First-principles data

A Li interstitial (Li$_{i}$) in 4H-silicon carbide (4H structure, net charge +1) was studied in DFT-PBEsol, where its distance between Li and its 4 nearest C neighbours equals 1.89 Å, its Li–C bond-stretching force constant (4 nearest C neighbours) equals 5.0 eV/Å², its distance between Li and its 6 nearest Si neighbours equals 2.26 Å and its Li–Si bond-stretching force constant (6 nearest Si neighbours) equals 4.7 eV/Å².